{"formula": "WRu3", "sg": "#187", "xc": "DFT (r2SCAN)", "mean linear thermal expansivity at 100 K [ppm/K]": 4.6, "mean linear thermal expansivity at 200 K [ppm/K]": 6.4, "mean linear thermal expansivity at 300 K [ppm/K]": 6.9, "mean linear thermal expansivity at 400 K [ppm/K]": 7.1, "mean linear thermal expansivity at 500 K [ppm/K]": 7.2, "mean linear thermal expansivity at 700 K [ppm/K]": 7.4}
{"formula": "MgB9N", "sg": "#166", "xc": "DFT (r2SCAN)", "mean linear thermal expansivity at 100 K [ppm/K]": 1.4, "mean linear thermal expansivity at 200 K [ppm/K]": 2.8, "mean linear thermal expansivity at 300 K [ppm/K]": 4.3, "mean linear thermal expansivity at 400 K [ppm/K]": 5.5, "mean linear thermal expansivity at 500 K [ppm/K]": 6.4, "mean linear thermal expansivity at 700 K [ppm/K]": 7.4}
{"formula": "FeAs2", "sg": "#58", "xc": "DFT (r2SCAN)", "mean linear thermal expansivity at 100 K [ppm/K]": 3.7, "mean linear thermal expansivity at 200 K [ppm/K]": 6.8, "mean linear thermal expansivity at 300 K [ppm/K]": 7.8, "mean linear thermal expansivity at 400 K [ppm/K]": 8.2, "mean linear thermal expansivity at 500 K [ppm/K]": 8.4, "mean linear thermal expansivity at 700 K [ppm/K]": 8.6}
{"formula": "Ho2Cu2In", "sg": "#127", "xc": "DFT (r2SCAN)", "mean linear thermal expansivity at 100 K [ppm/K]": 10.9, "mean linear thermal expansivity at 200 K [ppm/K]": 13.0, "mean linear thermal expansivity at 300 K [ppm/K]": 13.4, "mean linear thermal expansivity at 400 K [ppm/K]": 13.7, "mean linear thermal expansivity at 500 K [ppm/K]": 13.8, "mean linear thermal expansivity at 700 K [ppm/K]": 14.0}
{"formula": "chalcopyrite CuBS2", "xc": "DFT (r2SCAN)", "mean linear thermal expansivity at 1000 K [ppm/K]": 10.7, "mean linear thermal expansivity at 1300 K [ppm/K]": 10.8}
{"formula": "Ag3BiCd2O6", "sg": "C2/m", "xc": "DFT (r2SCAN)", "mean linear thermal expansivity at 1000 K [ppm/K]": 8.6, "mean linear thermal expansivity at 1300 K [ppm/K]": 8.8}
{"formula": "hexagonal CdTe", "xc": "r²SCAN+rVV10", "mean linear thermal expansivity at 100 K [ppm/K]": 2.2, "mean linear thermal expansivity at 200 K [ppm/K]": 4.1, "mean linear thermal expansivity at 300 K [ppm/K]": 4.5, "mean linear thermal expansivity at 400 K [ppm/K]": 4.7, "mean linear thermal expansivity at 500 K [ppm/K]": 4.8, "mean linear thermal expansivity at 700 K [ppm/K]": 4.8, "experiment": "CdTe (F-43m): linear thermal expansion coefficient 4.9 10⁻⁶/K (300 K)"}
{"formula": "InGa3Sb4", "sg": "#215", "xc": "r²SCAN+rVV10", "mean linear thermal expansivity at 1000 K [ppm/K]": 7.0, "mean linear thermal expansivity at 1300 K [ppm/K]": 7.0}
{"formula": "Ga3AlN4", "sg": "#6", "xc": "DFT (r2SCAN)", "mean linear thermal expansivity at 1000 K [ppm/K]": 5.8, "mean linear thermal expansivity at 1300 K [ppm/K]": 6.0}
{"formula": "GaAl3As4", "sg": "#215", "xc": "DFT (r2SCAN)", "mean linear thermal expansivity at 100 K [ppm/K]": 1.4, "mean linear thermal expansivity at 200 K [ppm/K]": 4.0, "mean linear thermal expansivity at 300 K [ppm/K]": 5.0, "mean linear thermal expansivity at 400 K [ppm/K]": 5.5, "mean linear thermal expansivity at 500 K [ppm/K]": 5.7, "mean linear thermal expansivity at 700 K [ppm/K]": 5.9}
{"formula": "B2 YbCd", "xc": "DFT (r2SCAN)", "mean linear thermal expansivity at 1000 K [ppm/K]": 17.7}
{"formula": "chalcopyrite CuAlS2", "sg": "#122", "xc": "DFT (r2SCAN)", "mean linear thermal expansivity at 1000 K [ppm/K]": 9.7, "mean linear thermal expansivity at 1300 K [ppm/K]": 9.8}
{"formula": "Ba5Nb4O15", "sg": "P-3m1", "xc": "DFT (r2SCAN)", "mean linear thermal expansivity at 100 K [ppm/K]": 8.9, "mean linear thermal expansivity at 200 K [ppm/K]": 11.8, "mean linear thermal expansivity at 300 K [ppm/K]": 12.9, "mean linear thermal expansivity at 400 K [ppm/K]": 13.4, "mean linear thermal expansivity at 500 K [ppm/K]": 13.7, "mean linear thermal expansivity at 700 K [ppm/K]": 14.0}
{"formula": "Cd3Te2S", "sg": "#156", "xc": "r²SCAN+rVV10", "mean linear thermal expansivity at 100 K [ppm/K]": 1.1, "mean linear thermal expansivity at 200 K [ppm/K]": 3.5, "mean linear thermal expansivity at 300 K [ppm/K]": 4.1, "mean linear thermal expansivity at 400 K [ppm/K]": 4.3, "mean linear thermal expansivity at 500 K [ppm/K]": 4.4, "mean linear thermal expansivity at 700 K [ppm/K]": 4.5}
{"formula": "BaGa4O7", "sg": "#176", "xc": "DFT (r2SCAN)", "mean linear thermal expansivity at 100 K [ppm/K]": 2.5, "mean linear thermal expansivity at 200 K [ppm/K]": 4.8, "mean linear thermal expansivity at 300 K [ppm/K]": 6.2, "mean linear thermal expansivity at 400 K [ppm/K]": 7.0, "mean linear thermal expansivity at 500 K [ppm/K]": 7.4, "mean linear thermal expansivity at 700 K [ppm/K]": 7.8}
{"formula": "Ru", "sg": "#194", "xc": "DFT (r2SCAN)", "mean linear thermal expansivity at 100 K [ppm/K]": 5.4, "mean linear thermal expansivity at 200 K [ppm/K]": 7.6, "mean linear thermal expansivity at 300 K [ppm/K]": 8.1, "mean linear thermal expansivity at 400 K [ppm/K]": 8.4, "mean linear thermal expansivity at 500 K [ppm/K]": 8.5, "mean linear thermal expansivity at 700 K [ppm/K]": 8.7, "experiment": "Ru (hcp, P63/mmc): linear thermal expansion coefficient 6.4 10⁻⁶/K"}